Simulation summary

Calculations on La2MgPb in Fm-3m with DFT-r2SCAN yield a D<sub>calc</sub> of 6.712 g/cm³, a mean NN distance of 3.446 Å, a cell parameter a of 7.958 Å and an average distance from Mg to its 8 nearest neighbors of 3.446 Å. With PET-OMat-S (machine-learned potential), we obtain for MoFe<sub>3</sub> in Cmcm a ΔH<sub>f</sub> of 0.06 eV/atom. Calculations on Ta<sub>2</sub>Te<sub>2</sub>Se<sub>3</sub>S<sub>3</sub> in Pm (1 + 1 superlattice) with PET-MAD-S 1.6 (machine-learned potential) yield a bulk modulus B of 34 GPa. Calculations on In<sub>2</sub>SeSH<sub>2</sub> in Pm (2 + 2 superlattice) with r²SCAN+D3(BJ) yield a ΔH<sub>f</sub> of -0.45 eV/atom. Calculations on Hf<sub>4</sub>MnFeIr<sub>2</sub> in P4/mmm (1 + 1 superlattice) with DFT (LDA) yield a ΔH<sub>f</sub> of -0.63 eV/atom. With DFT-r2SCAN, we obtain for Er<sub>2</sub>Ir<sub>3</sub>Ga in R-3m an atomic volume of 17.5 Å3/atom. Calculations on Fe<sub>3</sub>Co in Pmmn with DFT-HSE06 (remark: doubtful: it relaxed to a cell whose proportions differ from the given one's by over 8%) yield a calculated E<sub>gap</sub> of 0.00 eV. Calculations on Co4ZrTiSi4 in P4/mmm (1 + 1 superlattice) with revTPSS yield a mean density of states in a window of roughly ±0.4 eV centred on E<sub>F</sub> of 0.572 states/eV per atom.